DFT results

LaAgO2 (R-3m)
functional: HSE06@PBE
theoretical electronic band gap: 4.26 eV

rhombohedral Zn2SeTe (R3m)
functional: GGA-PBEsol
theoretical electronic band gap: 0.51 eV
lab value: ZnSe0.5Te0.5 (alloy, F-43m): band gap = 2.12 eV

D023 HfAl3 (I4/mmm), at 10 GPa
functional: GGA-PBE
average DOS within approximately ±0.2 eV of the Fermi level: 0.274 states/eV per atom

rhombohedral La2PbHfO6 (R-3)
functional: HSE06@PBE
theoretical smallest direct gap: 3.786 eV

tetragonal Mn3Co3GaPb (P4mm), fixed Mn3Co3GaGe cell
functional: GGA-PBEsol
average nearest-neighbor distance: 2.407 angstrom
⟨dNN⟩ (Pb site, 12-fold coordination): 2.612 angstrom

cubic La2CoSnO6 (Fm-3m), external pressure of 2.5 GPa
functional: HSE
maximum atom-resolved spin moment: 0.868 μ_B

Pb3ZrTi2O9 (Pmm2), +1% biaxial strain in the (010) plane
functional: GLLB-SC
remark: doubtful
direction-averaged hole mass mh (harmonic mean): 0.626 m_e

orthorhombic TiSiO4 (Cmmm), (010)-plane biaxial strain: +1.5%, cell clamped out of plane
functional: LDA
direction-averaged hole mass mh (harmonic mean): 1.890 m_e